First-principles data

Crystal; Space group; Case; Theory; Remark; Result
the gas-phase ion-pair formation e⁻ + Mo(C2H4)(CO) → Mo(CO)⁻ + C2H4⁺ + e⁻; -; -; ωB97M-V//ωB97X-D3(BJ); "not checked against measurements; a ground state's spin is unsure; spin-contaminated"; thermochemical threshold energy at 0 K 10.88 eV
post-reaction complex of the abstraction TiBr₄ + SiH₃ → TiBr₃ + SiH₃Br in the gas phase; -; 2S+1 = 2; ωB97X-D3(BJ); -; "Ti-Br distance (bond that the reaction breaks) 2.59 Å; Ti-Br Mayer bond order (bond that the reaction breaks) 0.49; Si-Br distance (bond that the reaction forms) 2.28 Å; Si-Br Mayer bond order (bond that the reaction forms) 0.91"
Mo deposition on a Mo(110) substrate by thermal ALD with sequential exposures to Mo(η6-ethylbenzene)2 and HCOOH; -; doses: 10 Pa for 2 s then 100 Pa for 10 s, with 5 s purges, PhEt: ethylbenzene; a mean-field microkinetic model on r2SCAN+rVV10//rev-vdW-DF2 (worse than guessing on published processes); "this model missed its lab check; the model has no sink for the precursor's carbon, so any that stays limits growth; saturation is unsure, as dense layers rebuild the surface; no growth of Mo, with solid MoO2 favoured; that may be false, as this functional puts deposition too far uphill; not yet steady"; net Mo growth per cycle (200 °C) 0.028 atoms/nm²
iridium (Ir); Fm3̄m, No. 225; In on Ir's site at the intrinsic stacking fault on (111); RPBE on r2SCAN geometries; not checked against measurements; segregation energy (on the site nearest the fault plane, negative if bound) -0.278 eV
aqueous-phase Si-C bond scission by acidic hydrolysis (H₃O⁺) in the Si(OH)₃-CH₂SiH₃ cluster model of SiC or SiCO; -; dissociative mechanism, 2 additional explicit waters, etchant concentration 1 mol/L; PBE0-D3(BJ)/SMD//B3LYP-D4; "this method missed its lab check; no saddle was found, so a constrained structure stands in for it; probably too high, as the hydronium must stay beside the bond"; Gibbs energy of the second transition state relative to the separated reactants (Si-C breaks, 25 °C) 132.5 kJ/mol
amorphous Si₄₄N₆₂H₂₆ (a model of SiN:H at 20 at.% H concentration); -; reaction Si-H + CH3OH → Si-OCH3 + H2 of one molecule with one Si-H bond, for one representative 1.47 Å bond, attacked Si with Si–H 1.47 Å and Si–N 1.70, 1.73 and 1.78 Å, leaving H bonded to 1 Si; PBE0-D3(BJ) on r2SCAN+rVV10 geometries; "the same calculation in r2SCAN+rVV10 missed its lab check on reaction energies; the glass is a bond-switching model"; reaction energy (from the free gas and the empty glass, with the by-product removed to the gas, negative if favourable) -0.63 eV
In/1H-WSe₂ free-standing monolayer with a four-Se vacancy cluster made of two adjacent empty columns (one In atom); -; -; RPBE on r2SCAN+rVV10 geometries; "the same calculation in r2SCAN+rVV10 missed its lab check; the highest hop lies on one face, not in the crossing"; "energy relative to the free atom (at the transition state for passing through) -0.68 eV; energy relative to an adatom on the pristine sheet (at the transition state for passing through) -0.58 eV"
intermediate in the aqueous oxidation of the Si-Si bond of Si(OH)F2-SiH3 (a cluster model of silicon) by H2O2; -; "3 further explicit waters, etchant at 1 mol/L, multistep oxidation; at this point: adduct"; B3LYP-D4/C-PCM; -; Si-Si distance (bond to the leaving group) 2.361 Å
the aqueous cleavage of the In-N bond of InCl2(H2O)-NH2 (a cluster model of InN) by HF; -; 3 further explicit waters, etchant at 1 mol/L, a path on which the metal first binds the new group; r2SCAN-D4/SMD//B3LYP-D4; "this method missed its lab check; the change with temperature is unreliable; the metal has fewer neighbors than in many solids, so may react far more easily than its film; the metal may hold too few waters; ωB97M-V's barriers on metals are below measured ones"; log10 of the Eyring rate per bond in s⁻¹ (80 °C, 1 mol/L of etchant) 4.0
β-Si3N4(0001) with 6.0 NH2 and 6.0 NH per nm²; -; etch step (*N)2(*NH)SiCl + HF(g) → (*N)2SiClF···*NH2 (HF adding across the Si-N back bond (to *NH)), 1.50 nm² cell; HSE06-D3(BJ)//r2SCAN+rVV10; -; "calculated gap of the thin slab with its surface states (before the step) 4.36 eV; highest occupied level of the slab (before the step, relative to vacuum) -5.13 eV; lowest unoccupied level of the slab (before the step, relative to vacuum) -0.77 eV; calculated gap of the thin slab with its surface states (at the transition state) 4.46 eV; calculated gap of the thin slab with its surface states (with the products adsorbed) 4.44 eV"
the gas-phase dissociation RuBr(CO)2 → RuBr(CO) + CO; -; -; CCSD(T)//ωB97X-D3(BJ); "not checked against measurements; a ground state's spin is unsure"; bond dissociation energy at 0 K 2.09 eV
Os(hcp)/Mo(bcc) interface in the (0001)/(110) orientation; -; stacking from bottom to top, 15:14 coincidence cell, strain ≤ 0.7%, close-packed rows rotated by 11° from one crystal to the next; DFT (r2SCAN); an idealized interface; "net Bader charge per area of the lower Os -3.7 e/nm²; net Bader charge per area of the upper Mo 3.7 e/nm²"
freestanding HfO₂ membrane with (101) faces and 6 cation layers, derived from the tetragonal P42/nmc polymorph; -; hkl for a 3.6 × 3.6 × 5.2 Å cell, adsorbate-free, 2 Hf → Lu substitution + 1 O vacancy per 45 Å² cell, Lu in cation layer 2 (surface = 1); r2SCAN+rVV10; "not checked against measurements; the doped film is only metastable"; "solution energy (taking up bixbyite Lu2O3 and giving off monoclinic HfO2) -0.569 eV per Lu; change on doping in the vacuum-level step (face near the dopants minus far face) -1.02 eV"
2H-molybdenum(IV) selenide; -; Ge_Se, Δμ_i = 0 for all elements, relative to the elemental phases; r2SCAN+rVV10 with HSE06 band edges; not checked against measurements; "formation energy with Fermi level in mid gap 2.68 eV; most stable charge with Fermi level in mid gap -1 e"
SiC; P63mc; interstitial Li at the triple Shockley stacking fault (5,3) on (0001), 4H polytype, Zhdanov numbers counted towards the Si face, charge +1; r2SCAN (VASP); -; "Bader charge of Li (on the lowest site in or beside the fault) 0.8 e; shortest Li-C distance (on the lowest site in or beside the fault) 1.887 Å; Bader charge of Li (far from the fault) 0.8 e; shortest Li-C distance (far from the fault) 1.889 Å"
InCl₃ + HI → InCl₂I + HCl (gas-phase protonolysis); -; -; ωB97M-V//ωB97X-D3(BJ); this method missed its lab check on activation energies; activation enthalpy at 298 K (from separated reactants, singlet path) -11.3 kJ/mol
Ti–Se pair (neutral atoms, isolated); -; collision treated classically, repulsive wall only, lowest state found, as a function of relative translational energy; scalar-relativistic LDA; not checked against measurements; "momentum-transfer cross section (at 100 eV) 3.82 Å²; momentum-transfer cross section (at 300 eV) 2.33 Å²; momentum-transfer cross section (at 1000 eV) 1.17 Å²; momentum-transfer cross section (at 3000 eV) 0.583 Å²"
tetragonal (P42/nmc) HfO2 with Al on 12.5% of the cation sites and compensating vacancies on 3.12% of the O sites, with the dopants clustered on neighbouring sites; -; Hf₂₈Al₄O₆₂ periodic cell, no epitaxial constraint, relaxed lattice; r2SCAN+rVV10; "not checked against measurements; the tetragonal cell is distorted, and is tetragonal only on average"; mean optical permittivity 4.48
Fe–Pb pair (neutral atoms, isolated); -; most stable electronic state found, E = 0 for the dissociated atoms; scalar-relativistic LDA; "not checked against measurements; lacks spin-orbit coupling, which matters here"; "interaction energy (1 Å apart) 184.9 eV; interaction energy (1.1 Å apart) 119.9 eV; interaction energy (1.2 Å apart) 77.11 eV; interaction energy (1.3 Å apart) 48.74 eV; interaction energy (1.4 Å apart) 30.75 eV; interaction energy (1.5 Å apart) 19.08 eV"
aniline adsorbed on W(110), with half a layer of O in threefold hollows (2×1); -; coverage 0.88 per nm², intact; r2SCAN+rVV10; -; "net Bader charge on the adsorbate 0.14 e; work function change on adsorption -0.87 eV"
short-circuited capacitor of tetragonal P4mm BaTiO₃(001) with Co-terminated CoAl(001) electrodes; -; 16 cation planes thick, ending in TiO2 below and BaO above, CsCl-type CoAl strained to fit the film, abrupt single-domain model, polarized toward the top interface; r2SCAN+rVV10; "not checked against measurements; carriers spilled into the film in r2SCAN+rVV10, so barriers and fields reflect a pinned band edge, not the interface"; out-of-plane electric field in the film (negative if it opposes the polarization) -2.3 MV/cm
non-crystalline AlN; -; reaction Al-N + H2 → Al-H + H-N of one molecule with one Al-N bond, lowest obtained in a survey of bonds of the same type; r2SCAN+rVV10; "barely checked against measurements; a learned potential made the glass; probably about 0.2 eV too low, to judge by coupled cluster on molecules; the search is unsure in glasses with a metal; the molecule may have easier ways to react"; transition-state energy (relative to the free gas and the empty glass) 0.75 eV
N(CH₃)₂ loss from surface-bound Al(N(CH₃)₂), with both fragments remaining adsorbed, on Al/Sc-terminated Al₃Sc(111); -; -; harmonic transition-state theory on rev-vdW-DF2; this method missed its lab check on barriers; "log10 of the forward rate constant in s⁻¹ (200 °C) 7.4; log10 of the forward rate constant in s⁻¹ (300 °C) 8.3; log10 of the forward rate constant in s⁻¹ (400 °C) 8.9; log10 of the backward rate constant in s⁻¹ (300 °C, per site at unit coverages) 9.4"
uncovered (111) face of copper; -; "C atom (in CO; bonded to O, and to 3 Cu of the surface) of reacted Fe(CO)5 (split into C4FeO4 (on Cu) and CO (on Cu)), at a coverage of 1.14/nm²"; r2SCAN ΔSCF on r2SCAN+rVV10 geometries; "not checked against measurements; other products may be lower"; "core-level C 1s binding-energy shift (relative to C bonded to O and Fe in gaseous Fe(CO)5, the mean over its unlike such atoms, after adding the adsorbate-free surface's work function) -3.45 eV; initial-state part of the C 1s shift (relative to C bonded to O and Fe in gaseous Fe(CO)5, the mean over its unlike such atoms, after adding the adsorbate-free surface's work function) -0.01 eV; final-state (screening) part of the C 1s shift (relative to C bonded to O and Fe in gaseous Fe(CO)5, the mean over its unlike such atoms, after adding the adsorbate-free surface's work function) -3.44 eV"
HfMoGe; Pnma; r2SCAN structure, axes b < a < c; PBEsol + Boltzmann transport with a constant mean free path; the same calculation in r2SCAN missed its lab check; "apparent carrier density from the size of the mean Hall coefficient at 295 K 2.02 ×10²² cm⁻³; Hall mobility at 295 K per nm of mean free path 1.44 cm²/(V s)"
V_O with added H near the a-Al₂O₃/a-InGa₃Zn₂O₈ interface; -; a-Al₂O₃ side of interface 1, d = 5.2 Å; hybrid DFT (HSE06); "one site in one model; a lower structure may be missing; not checked against measurements"; binding energy (positive if bound) relative to a free H atom (Fermi level at the CBM of amorphous InGa3Zn2O8) 3.13 eV
gas-phase dissociative ionization e⁻ + La(OMe) → La⁺ + OCH3 + 2 e⁻; -; -; ωB97M-V//ωB97X-D3(BJ); "not checked against measurements; an atom's spin-orbit lowering may be too small"; thermochemical threshold energy at 0 K 10.41 eV
rock-salt lanthanum monobismuthide; -; cell and coordinates from the r²SCAN meta-GGA; PBEsol + Boltzmann transport with a constant mean free path; "the same calculation in r2SCAN missed its lab check; without dispersion, so weakly bound layers or chains may lie too far apart; the mean Hall coefficient's sign depends on the scattering that is assumed"; ordinary weak-field Hall coefficient at 295 K (negative if electron-like) -26.2 ×10⁻¹⁰ m³/C
amorphous HfO₂ surface bearing 6.7 OH groups per nm²; -; "reaction O-H* + HfCp2Cl2 → O-Hf(C5H5)Cl2* + CpH (HfCp2Cl2 = dichlorobis(cyclopentadienyl)hafnium) at a full inhibitor layer of bis(dimethylamino)dimethylsilane (bound by SiMe2(NMe2)2 + H* → SiC4H12N* + C2H7N; 1.7 per nm²), 1.19 nm² supercell"; optB88-vdW//r2SCAN+rVV10; "not checked against measurements; from a constrained structure, not a true saddle; one patch of a glass that a learned potential made"; "transition-state energy (relative to the separated reactants) 1.58 eV; activation barrier (from the adsorbed state) 2.47 eV; shift of the transition-state energy by the inhibitor (inhibited less uninhibited surface, each at its best site) 2.31 eV"
CHCHCHCC* → CHCHCC* + CH* on Al-terminated Al₃Ta(110); -; -; harmonic transition-state theory on r2SCAN+rVV10//rev-vdW-DF2; the same calculation in rev-vdW-DF2 missed its lab check on barriers; "log10 of the forward rate constant in s⁻¹ (200 °C) -4.9; log10 of the forward rate constant in s⁻¹ (300 °C) -1.8; log10 of the forward rate constant in s⁻¹ (400 °C) 0.4; log10 of the backward rate constant in s⁻¹ (300 °C, per site at unit coverages) 1.9"
titanium monosilicide (TiSi); Pnma, No. 62; stoichiometric composition; RPBE + transition-state theory with r2SCAN vibrations; "the same calculation in r2SCAN missed its lab check on diffusion in compounds; leaves out a mechanism that could be faster; a lower path may exist"; "Arrhenius activation energy at 300 °C of the net-transport (not tracer) diffusivity of Ti (along c) 5.33 eV; log10 of the net-transport (not tracer) diffusivity of Ti in cm²/s at 100 °C (along c) -70.6; log10 of the net-transport (not tracer) diffusivity of Ti in cm²/s at 300 °C (along c) -45.5; log10 of the net-transport (not tracer) diffusivity of Ti in cm²/s at 400 °C (along c) -38.6"
amorphous InGaZnO4; -; reaction Zn-O + H2O → Zn-OH + H-O of one molecule with one Zn-O bond, at one 2.05 Å bond picked for a low transition state, with the attacked Zn bonded to 4 O, and the leaving O to 2 Ga and 2 Zn at angles of 99°, 113° and 126° to the bond; PBE0-D3(BJ) on r2SCAN+rVV10 geometries; a learned potential made the glass; "calculated gap of the cell at Γ (before the molecule comes) 3.34 eV; calculated gap of the cell at Γ (with the molecule beside it, before it reacts) 3.44 eV; calculated gap of the cell at Γ (at the transition state) 3.31 eV; calculated gap of the cell at Γ (in the product) 3.40 eV"